Computed values

HSE06 (partly with r2SCAN force constants) + T-matrix and Boltzmann transport gives C-site P in 3C-SiC (1E20 defects/cc, defect charge +1, free-carrier scattering off) (remark: the same calculation in r2SCAN missed its lab check on dopants that give free carriers; the defect's scattering is probably a little low) a ⟨τ_ph-def⁻¹⟩ at 2 THz (IFC perturbation only) of 0.028 ns⁻¹, a ⟨τ_ph-def⁻¹⟩ at 3 THz (IFC perturbation only) of 0.17 ns⁻¹, a ⟨τ_ph-def⁻¹⟩ at 4 THz (IFC perturbation only) of 0.66 ns⁻¹, a ⟨τ_ph-def⁻¹⟩ at 6 THz (IFC perturbation only) of 5.6 ns⁻¹, a ⟨τ_ph-def⁻¹⟩ at 8 THz (IFC perturbation only) of 54 ns⁻¹ and a ⟨τ_ph-def⁻¹⟩ at 12 THz (IFC perturbation only) of 51 ns⁻¹.